Computed values

Q: What does PBE give for a (110) slab of orthorhombic NaFeF$_3$ (sodium iron trifluoride) in Cmcm (9.0 Å film) (remark: doubtful: differences from other cells or methods may come from unequal k-meshes, smearings or other settings)?
A: The maximum spin magnetic moment on a single atom is 3.408 μ_B.

Task: estimate the LDA+U result for orthorhombic FeSbO$_4$ (iron antimonate) in Cmmm.
Answer: maximum spin magnetic moment on a single atom 4.122 μ_B

Task: estimate the PBE result for rhombohedral Bi$_2$FeAlO$_6$ (bismuth iron aluminum oxide) in R3.
Answer: maximum spin magnetic moment on a single atom 3.931 μ_B

Q: What does PBE+D3 give for Ge-site B (B$_\text{Ge}$) in tetragonal ordered Ge$_{0.5}$Si$_{0.5}$S$_2$ in I-4 (1 in 5)?
A: The maximum spin magnetic moment on a single atom is 0.153 μ_B.